Within HSE06, the (110) surface of MgCu2SiS2Se2 in Fmm2 (8.3 Å film) is found to have a theoretical minimum direct energy gap of 1.960 eV.